Calculated properties

At the r2SCAN+SOC level, Tl2NaAsCl6 (R-3, #148) shows a bandgap (r2SCAN, SOC included) of 3.46 eV.
At the DFT-r2SCAN level, hcp Rh (P6_3/mmc, #194) shows a Rh 4d PDOS per atom integrated over occupied states of 8.1 and a barycentre of the filled part of the Rh 4d band referenced to the Fermi energy of -3.23 eV.